When orthorhombic Ta3Os2RuFe3Zn3 (Imm2) is calculated with PBEsol, the average distance between Os and its 8 nearest neighbours is 2.612 Å.
When orthorhombic Li3Nb3Fe2OsSn3 (Imm2) is calculated with HSE06, the average distance between Os and its 8 nearest neighbours is 2.714 Å.